Computed values

| compound | system | method | remark | reaction energy to the adsorbed products, relative to the separated reactants [eV] | overall reaction energy, separated reactants to separated products [eV] |
|---|---|---|---|---|---|
| OH-terminated amorphous HfO2 (6.7 OH nm⁻²) | reaction O-[C3H9Si]* + ZrCp(NMe2)3 → O-Zr(C5H5)(NMe2)2* + [C3H9Si]NMe2 (ZrCp(NMe2)3 = (cyclopentadienyl)tris(dimethylamido)zirconium) at a full inhibitor layer of (dimethylamino)trimethylsilane (bound by SiMe3(NMe2) + H* → SiC3H9* + C2H7N; 2.5 per nm²), less one molecule per cell,, simulation cell cross-section 1.19 nm² | ωB97M-V//r2SCAN+rVV10 | not checked against measurements; one patch of a glass that a learned potential made | -1.52 | -0.78 |